* hexagonal NbSi2 (space group P6222), phosphorus trapped by the silicon vacancy: r²SCAN (remark: not checked against measurements) common logarithm of the vacancy content per matrix atom that puts half of the P in P–vacancy complexes at 100 °C -75.8, common logarithm of the vacancy content per matrix atom that puts half of the P in P–vacancy complexes at 400 °C -42.4, common logarithm of the vacancy content per matrix atom that puts half of the P in P–vacancy complexes at 800 °C -26.9